First-principles data

Within MS0, Ba2OSnSr [No. 123] is found to have an energy of formation of -1.54 eV/atom. Ag7Ni [No. 225] was studied in r2SCAN, where its volume equals 16.4 Å³/atom.